Simulation summary

Formula, Theory, Remark, Result
gas-phase ligand exchange between YCl₃ and BH₃ to form YHCl₂ and BH₂Cl, collision-limit rate theory on ωB97M-V//ωB97X-D3(BJ), "not checked against measurements; no saddle was found, and the real rate may be far lower; the pair may be trapped as a complex", log10 of an upper limit on the rate constant (cm³ molecule⁻¹ s⁻¹) at 100 °C in the high-pressure limit -26.1; log10 of an upper limit on the rate constant (cm³ molecule⁻¹ s⁻¹) at 200 °C in the high-pressure limit -22.1; log10 of an upper limit on the rate constant (cm³ molecule⁻¹ s⁻¹) at 300 °C in the high-pressure limit -19.6; log10 of an upper limit on the rate constant (cm³ molecule⁻¹ s⁻¹) at 400 °C in the high-pressure limit -17.7
the gas-phase protolysis GaF3 + N2H4 → Ga(NH2NH)F2 + HF, collision-limit rate theory on r2SCAN-D4//ωB97X-D3(BJ), "the same calculation in ωB97M-V missed its lab check on rates; no saddle was found, and the real rate may be far lower; the pair may be trapped as a complex", log10 of an upper limit on the rate constant (cm³ molecule⁻¹ s⁻¹) at 100 °C in the high-pressure limit -13.9; log10 of an upper limit on the rate constant (cm³ molecule⁻¹ s⁻¹) at 200 °C in the high-pressure limit -12.9; log10 of an upper limit on the rate constant (cm³ molecule⁻¹ s⁻¹) at 300 °C in the high-pressure limit -12.3; log10 of an upper limit on the rate constant (cm³ molecule⁻¹ s⁻¹) at 400 °C in the high-pressure limit -11.8
gas-phase ligand exchange between WO₂Cl₂ and BH₃ to form WH(O)₂Cl and BH₂Cl, collision-limit rate theory on r2SCAN-D4//ωB97X-D3(BJ), "not checked against measurements; no saddle was found, and the real rate may be far lower", log10 of an upper limit on the rate constant (cm³ molecule⁻¹ s⁻¹) at 100 °C in the high-pressure limit -13.2; log10 of an upper limit on the rate constant (cm³ molecule⁻¹ s⁻¹) at 200 °C in the high-pressure limit -12.1; log10 of an upper limit on the rate constant (cm³ molecule⁻¹ s⁻¹) at 300 °C in the high-pressure limit -11.4; log10 of an upper limit on the rate constant (cm³ molecule⁻¹ s⁻¹) at 400 °C in the high-pressure limit -10.9
the gas-phase ligand exchange Ni(CH2CHCH2)Cp + Al(CH3)2Cl → NiCpCl + Al(CH2CHCH2)(CH3)2, collision-limit rate theory on CCSD(T)//ωB97X-D3(BJ), "not checked against measurements; no saddle was found, and the real rate may be far lower; a large T1 diagnostic; one step's saddle wasn't found in DFT; needs a change of spin, so may be far slower", "upper limit of log10 of the reaction rate constant in cm³ per molecule per second (S = 1 pathway, 100 °C, P → ∞) -28.9; upper limit of log10 of the reaction rate constant in cm³ per molecule per second (S = 1 pathway, 200 °C, P → ∞) -24.6; upper limit of log10 of the reaction rate constant in cm³ per molecule per second (S = 1 pathway, 300 °C, P → ∞) -21.8; upper limit of log10 of the reaction rate constant in cm³ per molecule per second (S = 1 pathway, 400 °C, P → ∞) -19.8"
gas-phase proton-transfer reaction AlF₃ + CH₃OH → Al(CH₃O)F₂ + HF, collision-limit rate theory on PW6B95-D3(BJ)//ωB97X-D3(BJ), "the same calculation in ωB97M-V missed its lab check on rates; no saddle was found, and the real rate may be far lower; the pair may be trapped as a complex", log10 of an upper limit on the rate constant (cm³ molecule⁻¹ s⁻¹) at 100 °C in the high-pressure limit -14.8; log10 of an upper limit on the rate constant (cm³ molecule⁻¹ s⁻¹) at 200 °C in the high-pressure limit -13.6; log10 of an upper limit on the rate constant (cm³ molecule⁻¹ s⁻¹) at 300 °C in the high-pressure limit -12.8; log10 of an upper limit on the rate constant (cm³ molecule⁻¹ s⁻¹) at 400 °C in the high-pressure limit -12.2
gas-phase oxidative addition of SiH₂Cl₂ to RhH(CO)₃ to form RhH₂(SiHCl₂)(CO)₃, collision-limit rate theory on PBE0-D3(BJ)//ωB97X-D3(BJ), "the same calculation in ωB97M-V missed its lab check on rates; no saddle was found, and the real rate may be far lower; may be far slower at low pressure", log10 of an upper limit on the rate constant (cm³ molecule⁻¹ s⁻¹) at 100 °C in the high-pressure limit -9.6; log10 of an upper limit on the rate constant (cm³ molecule⁻¹ s⁻¹) at 200 °C in the high-pressure limit -9.5; log10 of an upper limit on the rate constant (cm³ molecule⁻¹ s⁻¹) at 300 °C in the high-pressure limit -9.5; log10 of an upper limit on the rate constant (cm³ molecule⁻¹ s⁻¹) at 400 °C in the high-pressure limit -9.8
gas-phase ligand exchange between HfI₄ and AlH₃ to form HfHI₃ and AlH₂I, collision-limit rate theory on PW6B95-D3(BJ)//ωB97X-D3(BJ), "not checked against measurements; no saddle was found, and the real rate may be far lower", log10 of an upper limit on the rate constant (cm³ molecule⁻¹ s⁻¹) at 100 °C in the high-pressure limit -13.7; log10 of an upper limit on the rate constant (cm³ molecule⁻¹ s⁻¹) at 200 °C in the high-pressure limit -12.3; log10 of an upper limit on the rate constant (cm³ molecule⁻¹ s⁻¹) at 300 °C in the high-pressure limit -11.3; log10 of an upper limit on the rate constant (cm³ molecule⁻¹ s⁻¹) at 400 °C in the high-pressure limit -10.7
gas-phase ligand exchange between NbBr₅ and AlCl₃ to form NbBr₄Cl and AlBrCl₂, collision-limit rate theory on r2SCAN-D4//ωB97X-D3(BJ), "not checked against measurements; no saddle was found, and the real rate may be far lower", log10 of an upper limit on the rate constant (cm³ molecule⁻¹ s⁻¹) at 100 °C in the high-pressure limit -9.7; log10 of an upper limit on the rate constant (cm³ molecule⁻¹ s⁻¹) at 200 °C in the high-pressure limit -9.7; log10 of an upper limit on the rate constant (cm³ molecule⁻¹ s⁻¹) at 300 °C in the high-pressure limit -9.6; log10 of an upper limit on the rate constant (cm³ molecule⁻¹ s⁻¹) at 400 °C in the high-pressure limit -9.6
gas-phase ligand exchange between TiF₄ and AlCl₃ to form TiClF₃ and AlCl₂F, collision-limit rate theory on PW6B95-D3(BJ)//ωB97X-D3(BJ), "not checked against measurements; no saddle was found, and the real rate may be far lower", log10 of an upper limit on the rate constant (cm³ molecule⁻¹ s⁻¹) at 100 °C in the high-pressure limit -9.6; log10 of an upper limit on the rate constant (cm³ molecule⁻¹ s⁻¹) at 200 °C in the high-pressure limit -9.6; log10 of an upper limit on the rate constant (cm³ molecule⁻¹ s⁻¹) at 300 °C in the high-pressure limit -9.5; log10 of an upper limit on the rate constant (cm³ molecule⁻¹ s⁻¹) at 400 °C in the high-pressure limit -9.5
gas-phase ligand exchange between ScBr₃ and AlI₃ to form ScBr₂I and AlBrI₂, collision-limit rate theory on PW6B95-D3(BJ)//ωB97X-D3(BJ), "not checked against measurements; no saddle was found, and the real rate may be far lower; the pair may be trapped as a complex", log10 of an upper limit on the rate constant (cm³ molecule⁻¹ s⁻¹) at 100 °C in the high-pressure limit -9.9; log10 of an upper limit on the rate constant (cm³ molecule⁻¹ s⁻¹) at 200 °C in the high-pressure limit -9.8; log10 of an upper limit on the rate constant (cm³ molecule⁻¹ s⁻¹) at 300 °C in the high-pressure limit -9.8; log10 of an upper limit on the rate constant (cm³ molecule⁻¹ s⁻¹) at 400 °C in the high-pressure limit -9.7
gas-phase proton-transfer reaction ScCl₃ + H₂O₂ → Sc(OOH)Cl₂ + HCl, collision-limit rate theory on PBE0-D3(BJ)//ωB97X-D3(BJ), "the same calculation in ωB97M-V missed its lab check on rates; no saddle was found, and the real rate may be far lower", log10 of an upper limit on the rate constant (cm³ molecule⁻¹ s⁻¹) at 100 °C in the high-pressure limit -9.4; log10 of an upper limit on the rate constant (cm³ molecule⁻¹ s⁻¹) at 200 °C in the high-pressure limit -9.4; log10 of an upper limit on the rate constant (cm³ molecule⁻¹ s⁻¹) at 300 °C in the high-pressure limit -9.4; log10 of an upper limit on the rate constant (cm³ molecule⁻¹ s⁻¹) at 400 °C in the high-pressure limit -9.4
the gas-phase ligand exchange ScBr3 + AlCl3 → ScBr2Cl + AlBrCl2, collision-limit rate theory on PW6B95-D3(BJ)//ωB97X-D3(BJ), "not checked against measurements; no saddle was found, and the real rate may be far lower; the pair may be trapped as a complex", log10 of an upper limit on the rate constant (cm³ molecule⁻¹ s⁻¹) at 100 °C in the high-pressure limit -9.7; log10 of an upper limit on the rate constant (cm³ molecule⁻¹ s⁻¹) at 200 °C in the high-pressure limit -9.6; log10 of an upper limit on the rate constant (cm³ molecule⁻¹ s⁻¹) at 300 °C in the high-pressure limit -9.6; log10 of an upper limit on the rate constant (cm³ molecule⁻¹ s⁻¹) at 400 °C in the high-pressure limit -9.6
the gas-phase ligand exchange TiF4 + AlI3 → TiF3I + AlFI2, collision-limit rate theory on PBE0-D3(BJ)//ωB97X-D3(BJ), "not checked against measurements; no saddle was found, and the real rate may be far lower", log10 of an upper limit on the rate constant (cm³ molecule⁻¹ s⁻¹) at 100 °C in the high-pressure limit -10.3; log10 of an upper limit on the rate constant (cm³ molecule⁻¹ s⁻¹) at 200 °C in the high-pressure limit -10.0; log10 of an upper limit on the rate constant (cm³ molecule⁻¹ s⁻¹) at 300 °C in the high-pressure limit -9.8; log10 of an upper limit on the rate constant (cm³ molecule⁻¹ s⁻¹) at 400 °C in the high-pressure limit -9.7
gas-phase proton-transfer reaction HfF₄ + N₂H₄ → Hf(NH₂NH)F₃ + HF, collision-limit rate theory on PW6B95-D3(BJ)//ωB97X-D3(BJ), "the same calculation in ωB97M-V missed its lab check on rates; no saddle was found, and the real rate may be far lower; a second search found a slower path, over a saddle", log10 of an upper limit on the rate constant (cm³ molecule⁻¹ s⁻¹) at 100 °C in the high-pressure limit -17.8; log10 of an upper limit on the rate constant (cm³ molecule⁻¹ s⁻¹) at 200 °C in the high-pressure limit -16.1; log10 of an upper limit on the rate constant (cm³ molecule⁻¹ s⁻¹) at 300 °C in the high-pressure limit -14.9; log10 of an upper limit on the rate constant (cm³ molecule⁻¹ s⁻¹) at 400 °C in the high-pressure limit -14.0
gas-phase proton-transfer reaction AlCl₃ + N₂H₄ → Al(NH₂NH)Cl₂ + HCl, collision-limit rate theory on ωB97M-V//ωB97X-D3(BJ), "this method missed its lab check on rates; no saddle was found, and the real rate may be far lower; the pair may be trapped as a complex; a second search found a slower path, over a saddle", log10 of an upper limit on the rate constant (cm³ molecule⁻¹ s⁻¹) at 100 °C in the high-pressure limit -15.4; log10 of an upper limit on the rate constant (cm³ molecule⁻¹ s⁻¹) at 200 °C in the high-pressure limit -14.1; log10 of an upper limit on the rate constant (cm³ molecule⁻¹ s⁻¹) at 300 °C in the high-pressure limit -13.3; log10 of an upper limit on the rate constant (cm³ molecule⁻¹ s⁻¹) at 400 °C in the high-pressure limit -12.6
gas-phase proton-transfer reaction ScBr₃ + HCl → ScBr₂Cl + HBr, collision-limit rate theory on ωB97M-V//ωB97X-D3(BJ), "this method missed its lab check on rates; no saddle was found, and the real rate may be far lower", log10 of an upper limit on the rate constant (cm³ molecule⁻¹ s⁻¹) at 100 °C in the high-pressure limit -9.5; log10 of an upper limit on the rate constant (cm³ molecule⁻¹ s⁻¹) at 200 °C in the high-pressure limit -9.5; log10 of an upper limit on the rate constant (cm³ molecule⁻¹ s⁻¹) at 300 °C in the high-pressure limit -9.4; log10 of an upper limit on the rate constant (cm³ molecule⁻¹ s⁻¹) at 400 °C in the high-pressure limit -9.4